Computed values

crystal	case	method	remark	log10 of the net turnover frequency in s⁻¹ at 150 °C, neglecting competing reactions	log10 of the net turnover frequency in s⁻¹ at 250 °C, neglecting competing reactions	log10 of the net turnover frequency in s⁻¹ at 350 °C, neglecting competing reactions
amorphous HfO2 with 6.7 OH per nm²	reaction [C4H9S]* + ZnEt2 → Et* + [C4H9S]ZnEt (ZnEt2 = diethylzinc) at a full inhibitor layer of butanethiol (bound by BuSH + OH* → C4H9S* + H2O; 3.3 per nm²), 1.19 nm² cell, gas at 10 Pa	transition-state theory on r2SCAN+rVV10	not checked against measurements; from a constrained structure, not a true saddle; in the adsorbed product the ligand only bridges to the surface; one patch of a glass that a learned potential made; the constraint may raise the top; with estimated vibrations	-5.0	-3.1	-1.9